compound & case & theory & remark & log10(k$_{rev}$/s⁻¹) at 300 °C, per site at unit coverages \\
\hline
the reaction Ru(dmpd)2* + O* → Ru(CH3C(CH2)CC(CH2)CH3)(dmpd)* + OH* on Ru(10-11) & dmpd: 2,4-dimethylpentadienyl & harmonic transition-state theory on r2SCAN+rVV10//rev-vdW-DF2 & the same calculation in rev-vdW-DF2 missed its lab check on barriers; close to its periodic image, so may depend on the cell's size & -23.0 \\